Simulation summary

C2 Ta1 Zr1 (space group #129), (100) face, 4.8 Å thick film by vdW-DF-cx => work function φ 3.40 eV
Co1 Ru1 Y2 (space group #123), substitutional manganese impurity at the cobalt site, 1 of 8 replaced by DFT-PBEsol => substitution energy E_sub 0.58 eV
Zr2Ni2Sn (space group P42/mnm), neutral Ni vacancy, 40-atom cell by DFT-PBEsol => mean density of states in a window of roughly ±0.4 eV centred on E_F 0.584 states/eV per atom
Co (space group #166), (0001) face, 14.7 Å thick film by DFT-PBEsol => mean density of states in a window of roughly ±0.2 eV centred on E_F 1.023 states/eV per atom, largest single-site spin moment (m_max) 1.912 μ_B
Al5 Ba5 P1 (space group #187), substitutional yttrium impurity at the barium site (9-fold site), 1 of 15 replaced by rev-vdW-DF2 => mean density of states in a window of roughly ±0.4 eV centred on E_F 0.443 states/eV per atom
Cs2 F4 H2 Si1 (space group #12) by SevenNet-l3i5 (machine-learned potential) => Voigt–Reuss–Hill shear modulus 4.52 GPa, VRH-averaged elastic modulus E 11.82 GPa, Voigt-Reuss-Hill Poisson ratio ν_VRH 0.308, v_L (polycrystal) 2.134 km s⁻¹, shear sound speed (polycrystalline) 1.124 km s⁻¹, Debye temperature Θ_D from the average sound velocity 139.8 K
Mg1 O4 Se1 (space group #82), (100) face, 8.1 Å thick film by vdW-DF3-opt1 (remark: doubtful: it includes the strain energy of another functional's geometry) => surface energy per unit area 0.32 J m-2
Co1 Ge1 Mn1 (space group #194), (10-10) face, 13.9 Å thick film by DFT-PBEsol => mean density of states in a window of roughly ±0.2 eV centred on E_F 0.805 states/eV per atom, DOS spin polarization near E_F -17.46 %, largest single-site spin moment (m_max) 2.677 μ_B
Al1 Ga1 N4 Sc2 (space group #6), neutral vacant scandium site (site 1 of 2), calculated in a cell of 32 atoms by r²SCAN+D3(BJ) => net spin magnetisation per cell 3 μ_B, largest single-site spin moment (m_max) 0.657 μ_B
P1 Zr1 (space group #160), neutral vacant phosphorus site (site 1 of 2), P-rich limit, 28-atom supercell by DFT-HSE06 (remark: doubtful: it includes the strain energy of another functional's geometry) => ΔE_f 3.96 eV
C5 Hf1 Ti4 (space group #87), (110) face, 9.8 Å thick film by DFT-PBEsol => work function φ 4.24 eV
Si3 Ti2 V1 (space group #38), neutral vacant silicon site (site 2 of 3), calculated in a cell of 36 atoms by DFT-r2SCAN => mean outward displacement of first-shell atoms from the defect site -0.014 Å, max. displacement of host atoms 0.150 Å